First-principles data

At the PBE level, LuYOsAg in F4̄3m shows a formation energy from the elements of -0.30 eV atom⁻¹.
According to r2SCAN, TiNb₂Mo₃N₆ in P3m1 (strained +4.5% in shear between [112̄0] and [11̄00]) has an average nearest-neighbor distance of 2.166 Å, a minimum first-shell distance around Ti of 2.106 Å and a longest Ti–neighbour distance in the first coordination sphere of 2.152 Å.